First-principles data

## ordered Zn₀.₆Cd₀.₂Hg₀.₂Se₀.₂Te₀.₈ [Pm], +1.5% [010] uniaxial strain
PBEsol results
remark: doubtful: the gap is so narrow that the bands may be crossed or inverted
calculated lowest direct band-gap energy E_dir: 0.061 eV

## Au₅Pd₄ [C2/m]
LDA results
remark: doubtful
589 nm refractive index: 2.239
imaginary refractive index (589 nm): 3.788

## CdBaAsF [P4/nmm]
GW (G0W0 from r2SCAN) results
calculated electronic band gap: 1.77 eV

## GaAgMg₂SeO₃ [Cm]
PBEsol results
cell volume per atom: 14.7 Å3/atom